Simulation summary

| Formula | Space group | Case | Functional | Remark | Result |
|---|---|---|---|---|---|
| ZrO2 (zirconium(IV) oxide) | #137 | +2.25% shear, axes [100] and [001] | PBEsol | - | mean electron mass 0.75 electron masses |
| Sc5Co4Ga | P4/mmm | - | r2SCAN | - | density of states within about 0.2 eV of the Fermi level 0.367 states/eV per atom; spin polarisation near the Fermi level 14.68 %; largest spin moment on one atom 1.167 μB |
| Ga2ZnCuY | #107 | - | PET-OMat-S (machine-learned potential) | - | bulk modulus 81 GPa |
| In2AgH7 | #166 | - | r2SCAN | - | energy of formation 0.51 eV per atom |
| Pd7NiB4 | #8 | -0.8% axial strain in the [001] direction | r2SCAN | - | longest distance from Ni to its first shell of neighbours 2.004 Å; mean transverse strain 0.282 % |
| Hg4SSeTe2 | #82 | biaxially strained by +1.6% in the (100) plane | PBEsol | - | volume 30.9 Å³ per atom |
| V2C (vanadium hemicarbide) | #140 | cell parameters taken from V2B | PBEsol | - | density of states within about 0.2 eV of the Fermi level 0.547 states/eV per atom |
| GdCsO2 | #194 | - | r2SCAN | - | net moment 1.75 μB per atom |
| Hf3Ba4O10 | #139 | - | PBEsol | without LO-TO splitting | top optical phonon 715 cm⁻¹ |
| HfSnMgO4 | #74 | - | MACE-MPA-0 (machine-learned potential) | without LO-TO splitting | top optical phonon 624 cm⁻¹ |
| InFeRuNb | #216 | - | PBEsol | - | density of states within about 0.2 eV of the Fermi level 0.260 states/eV per atom; mean Fermi velocity 1.984 10⁵ m/s |
| Sn3TiTe8 | C2/m | - | rev-vdW-DF2 | - | density of states within about 0.4 eV of the Fermi level 0.588 states/eV per atom |
| Rh3TiCa2 | #166 | biaxially strained by +3.6% in the (11-20) plane | r2SCAN | - | lattice constant a 5.815 Å; lattice constant c 12.10 Å; density 6.348 g/cm³; mean distance to the nearest neighbour 2.732 Å; shortest distance from Rh to its first shell of neighbours 2.591 Å; longest distance from Rh to its first shell of neighbours 3.293 Å |
| VNb15 | #65 | - | TASK | - | density of states within about 0.4 eV of the Fermi level 1.321 states/eV per atom |
| Mg2BeTe3 | #36 | - | PBEsol | - | calculated smallest direct gap 2.624 eV |
| C6H28N6S6Ge2 | #2 | cell parameters taken from C6H28N6S6Sn2 | HSE06 | - | calculated smallest direct gap 3.822 eV |
| Tl4CdP4Se | #160 | +2.4% axial strain in the [1-100] direction | HSE06 | - | calculated band gap 0.00 eV |
| Ni4TaZr2Si4 | #44 | - | r2SCAN | - | energy of formation -0.82 eV per atom |
| V2Lu | #191 | - | PBEsol+SOC | - | density of states within about 0.2 eV of the Fermi level 1.230 states/eV per atom |
| Al4Ti3Ru | #123 | - | r2SCAN | - | calculated band gap 0.00 eV |
| C20H14N2S6 | #14 | under 4.5 GPa pressure | r2SCAN+D3(BJ) | without LO-TO splitting | top optical phonon 3226 cm⁻¹ |
| Al3SiCP2N | #8 | - | r2SCAN | - | energy of formation -0.47 eV per atom |
| LiGaS2 (lithium gallium disulfide) | #122 | - | LDA | - | shear modulus (Hill average) 22.16 GPa; Young's modulus (Hill average) 57.92 GPa; elastic constant C11 68.77 GPa; elastic constant C12 33.70 GPa; elastic constant C13 44.39 GPa |
| InNi8CuSn2 | P3m1 | - | PBEsol | - | energy of formation -0.10 eV per atom |